We ran AM05 on lithium niobite (LiNbO$_{2}$) and found that its hole mass (harmonic mean over directions) is 0.640 m_e.

We ran DFT (PBE) on MgZnSi$_{2}$N$_{4}$ (space group Pc) ((001) in-plane biaxial strain of +1%) and found that its hole mass (harmonic mean over directions) is 1.176 m_e, its energy relative to the unstrained cell is 2.193 meV/atom and its mean in-plane stress, positive in tension is 3.401 GPa.

When CuBiCl$_{4}$ (space group C2/m) is calculated with PBE+D3(BJ) (remark: doubtful), the hole mass (harmonic mean over directions) is 2.345 m_e.

When Hf$_{2}$ZrTiS$_{8}$ (space group P2/m) is calculated with PBE+D3(BJ), the hole mass (harmonic mean over directions) is 0.556 m_e.

When MgZnI$_{4}$ (space group P2/m) is calculated with DFT (LDA), the hole mass (harmonic mean over directions) is 0.646 m_e.

We ran DFT (LDA) on fluorite-type SnO$_{2}$ (constrained to the ZrO$_{2}$ lattice) and found that its hole mass (harmonic mean over directions) is 1.051 m_e.

We ran DFT (PBEsol) on Mg2ZnO3 (space group I4/mmm) (+1.6% biaxial strain in the (001) plane) and found that its hole mass (harmonic mean over directions) is 0.873 m_e, its energy relative to the unstrained cell is 4.055 meV/atom and its mean in-plane stress, positive in tension is 4.363 GPa.

When WMoO$_{6}$ (space group P4cc) ((001) in-plane biaxial strain of -1%) is calculated with DFT (LDA) (remark: doubtful), the hole mass (harmonic mean over directions) is 1.335 m_e.

When MgCdGe2P4 (space group I-4) (+2.4% biaxial strain in the (001) plane) is calculated with RPBE, the hole mass (harmonic mean over directions) is 0.214 m_e, the energy relative to the unstrained cell is 6.584 meV/atom and the mean in-plane stress, positive in tension is 1.864 GPa.

When BaTiO$_{3}$ (space group I4/m) ((001) in-plane biaxial strain of +2%) is calculated with DFT (r2SCAN) (remark: doubtful), the hole mass (harmonic mean over directions) is 2.513 m_e.

When Zn$_{5}$S$_{3}$SeTe (space group Imm2) ((001) in-plane biaxial strain of -0.5%) is calculated with DFT (r2SCAN) (remark: doubtful), the hole mass (harmonic mean over directions) is 0.483 m_e.

When zeta-Nb$_{2}$O$_{5}$ is calculated with GLLB-SC, the hole mass (harmonic mean over directions) is 4.173 m_e.

We ran revPBE on Sr$_{2}$ScS$_{3}$F (space group I4mm) (under an applied pressure of 1.5 GPa) (remark: doubtful) and found that its hole mass (harmonic mean over directions) is 0.600 m_e.

When unstrained InP (F-43m) is measured, the hole mass is 0.4 m_e (averaged). We ran DFT (PBEsol) on zinc-blende InP (space group F$\bar{4}$3m) ((001) in-plane biaxial strain of +2.4%) and found that its hole mass (harmonic mean over directions) is 0.072 m_e, its energy relative to the unstrained cell is 7.690 meV/atom and its mean in-plane stress, positive in tension is 1.978 GPa.

We ran DFT (PBEsol) on reidite (ZrSiO4) (space group I41/a) (remark: doubtful) and found that its hole mass (harmonic mean over directions) is 1.465 m_e.

We ran PBE+D3(BJ) on CdMgZn$_{2}$Se$_{4}$ (space group P$\bar{4}$2m) ((110) in-plane biaxial strain of +1.6%) and found that its hole mass (harmonic mean over directions) is 0.262 m_e.